Calculated properties

Q: What does transition-state theory on PBEsol with r²SCAN+rVV10's prefactor give for a single Cu adatom at a B-type step on Cu(111) with Si in every other edge site (remark: the same calculation in r2SCAN+rVV10 missed its lab check on barriers; the added element's arrangement is assumed; only a scale, as the barrier is under 3 kT)?
A: The per-path rate constant for adatom hopping on the terrace at 250 °C is 2.1e+11 s⁻¹ and the per-path rate constant for adatom hopping on the terrace at 400 °C is 3.6e+11 s⁻¹.

Q: What does transition-state theory on RPBE with PBEsol's prefactor give for a single Rh adatom at an A-type step on Rh(111) with 50% Bi in the edge row, at every other site (remark: the same calculation in r2SCAN+rVV10 missed its lab check on barriers; the adatom is metastable, as it's lower once it enters or rearranges the surface; the added element's arrangement is assumed; only a scale, as the barrier is under 3 kT)?
A: The per-path rate constant for adatom hopping on the terrace at 250 °C is 1.3e+11 s⁻¹ and the per-path rate constant for adatom hopping on the terrace at 400 °C is 2.4e+11 s⁻¹.

Task: estimate the transition-state theory on PBEsol result for one W adatom at the triangular-microfaceted B step of the Pt(111) surface (remark: the same calculation in r2SCAN+rVV10 missed its lab check on barriers; the adatom is metastable, as it's lower once it enters or rearranges the surface).
Answer: per-path rate constant for adatom hopping on the terrace at 25 °C 2.1e+07 s⁻¹, per-path rate constant for adatom hopping on the terrace at 100 °C 2.4e+08 s⁻¹, per-path rate constant for adatom hopping on the terrace at 250 °C 4e+09 s⁻¹ and per-path rate constant for adatom hopping on the terrace at 400 °C 1.9e+10 s⁻¹